First-principles data

formula; space group; case; functional; remark; result; experiment
Ca4(CN2)N2; Pnma, #62; -; r2SCAN; -; "nearest-neighbour bond length d(C–N) 1.23 Å; nearest-neighbour bond length d(Ca–N) 2.33 Å"; -
lithiotantite (LiTa3O8); -; -; r2SCAN; -; "per cent change in a-axis length for a unit-cell volume change of 1 per cent 0.35; Δb/b (%) per 1% ΔV/V 0.28; Δc/c (%) per 1% ΔV/V 0.34"; -
La4O4SeS2; Amm2; -; r2SCAN; signs depend on the cell's orientation; "ionic Pockels coefficient r13 1.66 pm/V; ionic Pockels coefficient r33 1.22 pm/V; ionic Pockels coefficient r51 -0.24 pm/V; ionic Pockels coefficient r23 -0.12 pm/V; ionic Pockels coefficient r42 0.02 pm/V"; -
La2OSe2; Pnma; at 300 K; r²SCAN+rVV10; -; "frequency ω at which the normalized cumulative κL of 100 nm grains reaches 50% 52 cm^-1; frequency ω at which the normalized cumulative κL of 100 nm grains reaches 90% 148 cm^-1"; -
thallium antimony telluride; R-3m, #166; at T = 300 K; r²SCAN+rVV10; -; "lattice thermal conductivity along the a axis 1.2 W/m·K; phonon thermal conductivity along b 1.2 W/m·K; lattice thermal conductivity along the c axis 0.92 W/m·K"; thermal conductivity = 0.6 W/(m K) (α-NaFeO2 type, lattice part)
Ga3AlO6; P-1, #2; at T = 600 K; r2SCAN; -; "lattice thermal conductivity along the a axis 8.2 W/m·K; phonon thermal conductivity along b 6.4 W/m·K; lattice thermal conductivity along the c axis 7.8 W/m·K"; -
BeZnGe2As4; I-4; -; r2SCAN; signs depend on the cell's orientation; "piezoelectric strain tensor component d14 -2.0 pC/N; piezoelectric strain tensor component d15 0.4 pC/N; piezoelectric strain tensor component d31 0.4 pC/N; piezoelectric strain tensor component d36 -2.3 pC/N"; -
CdSnAsP; Cc; -; r²SCAN+rVV10 and r²SCAN; signs depend on the cell's orientation; "piezoelectric strain tensor component d31 0.3 pC/N; piezoelectric strain tensor component d32 -0.2 pC/N; piezoelectric strain tensor component d33 0.0 pC/N; piezoelectric strain tensor component d35 0.1 pC/N"; -
RuSiP3O11; R-3c, #167; -; r2SCAN; -; "pressure derivative of the highest mode frequency 2.5 cm-1/GPa; Grüneisen parameter of the highest-frequency mode 0.11; smallest Gruneisen parameter of phonon modes at 50 cm-1 and above -0.5; K0 58 GPa"; -
AsTeS2; P1, #1; holes; HSE06 + SOC; -; "maximum power factor divided by relaxation time at 300 K 17 ×10¹⁰ W/(m K² s); maximum power factor divided by relaxation time at 600 K 30 ×10¹⁰ W/(m K² s); maximum power factor divided by relaxation time at 900 K 34 ×10¹⁰ W/(m K² s)"; -
Ba2Zn2Sb2O; P6_3/mmc, #194; -; r²SCAN+rVV10; -; "vibrational Helmholtz free energy at 50 K 26 meV atom⁻¹; vibrational Helmholtz free energy at 100 K 21 meV atom⁻¹; vibrational Helmholtz free energy at 200 K -3 meV atom⁻¹; vibrational Helmholtz free energy at 298 K -38 meV atom⁻¹; vibrational Helmholtz free energy at 600 K -187 meV atom⁻¹; vibrational Helmholtz free energy at 1000 K -445 meV atom⁻¹"; -
Bi2ZnO6; P-31m; -; r2SCAN; without LO-TO splitting; highest phonon wavenumber at q = 0 (without LO–TO splitting) 557 cm^-1; -
Ti6C2N; P4_2/mnm, #136; -; r2SCAN; -; "Ti-projected ⟨ωph⟩ 261 cm^-1; C-projected ⟨ωph⟩ 573 cm^-1; N-projected ⟨ωph⟩ 529 cm^-1"; -
HfMoP; P-62m, #189; -; r2SCAN; -; "ħω_p 2.6 eV; Fermi-surface rms of the electron group velocity 0.35 ×10⁶ m/s; ħω_ln 21 meV; root-mean-square phonon energy ħω_2 weighted by electron–phonon coupling 26 meV; electron-phonon coupling constant λ times mean square phonon energy 180 meV²; phonon energy at 50% of the integrated e-ph coupling strength λ 22 meV"; -
rock-salt manganese mononitride; Fm-3m, #225; -; r2SCAN; without LO-TO splitting; highest phonon wavenumber at q = 0 (without LO–TO splitting) 437 cm^-1; -
BaY2Se4; Cmcm, #63; -; HSE06; -; "high-frequency relative permittivity 6.05; refractive index 2.46; birefringence Δn 0.041; sub-bandgap reflectance 0.178; electronic polarizability 30.2 Å³ per formula unit"; -
Ca2LaSbO6; P2_1/c, #14; -; HSE06; -; "high-frequency relative permittivity 3.61; refractive index 1.90; birefringence Δn 0.040; sub-bandgap reflectance 0.096; electronic polarizability 15.6 Å³ per formula unit"; -
Na5GaGe2; P21/m; holes; r²SCAN + SOC; The undoped crystal's own electrons and holes change the coefficient by 10 μV/K or more up to 10¹⁹ per cm³ at 600 K and up to 10²⁰ at 900 K, and the second set's often at heavier doping and lower temperature too. Those values, of which some even have their sign reversed, hang on the gap, and on giving electrons and holes the same relaxation time. r2SCAN usually makes a gap too narrow. HSE06 gives these bands a gap of 0.38 eV; maximum PF/τ at 300 K with a Seebeck coefficient of at least 100 μV/K in magnitude 13 ×10¹⁰ W/(m K² s); -
MoP2O8; P21212; -; r²SCAN and r²SCAN+rVV10; signs depend on the cell's orientation; "electrooptic constant r52 -1.57 pm/V; electrooptic constant r41 -1.41 pm/V; electrooptic constant r63 -0.42 pm/V"; -
Cu3VTe3S; R3m, #160; -; r²SCAN + SOC; The undoped crystal's own electrons and holes change the coefficient by 10 μV/K or more up to 10¹⁸ per cm³ at 600 K and up to 10¹⁹ at 900 K, and the second set's often at heavier doping and lower temperature too. Those values hang on the gap, and on giving electrons and holes the same relaxation time. r2SCAN usually makes a gap too narrow. HSE06 gives these bands a gap of 0.99 eV; "electrical conductivity per relaxation time σ/τ of the undoped material at 300 K 6.9e-05 ×10¹⁸ per Ω m s; electrical conductivity per relaxation time σ/τ of the undoped material at 600 K 0.044 ×10¹⁸ per Ω m s; electrical conductivity per relaxation time σ/τ of the undoped material at 900 K 0.46 ×10¹⁸ per Ω m s"; -
TeOF2; P2_1, #4; -; r²SCAN and r²SCAN+rVV10; -; "n for E ∥ (θ = 21° from z, φ = 180° from x) 1.776; n for E ∥ (θ = 69° from z, φ = 0° from x) 1.806; n (E ∥ b) 1.821"; -
LiTaO3; R-3c; -; r2SCAN; -; K0 165 GPa; LiTaO3 (trigonal, R3c): bulk modulus = 126.36 GPa (298 K, adiabatic, Hill average of single-crystal elastic constants)
Mg2Nb2O7; P-1, #2; holes; r²SCAN + SOC; -; "Seebeck coefficient at 900 K and a carrier concentration of 1e+18 cm⁻³ 813 uV/K; Seebeck coefficient at 900 K and a carrier concentration of 1e+19 cm⁻³ 614 uV/K; Seebeck coefficient at 900 K and a carrier concentration of 1e+20 cm⁻³ 416 uV/K; Seebeck coefficient at 900 K and a carrier concentration of 1e+21 cm⁻³ 219 uV/K"; -
Ag4(SO4)Te; P2_13, #198; -; r2SCAN; -; "average on-site force constant of Ag 63 N/m; average on-site force constant of Te 105 N/m; average on-site force constant of S 1112 N/m; average on-site force constant of O 321 N/m"; -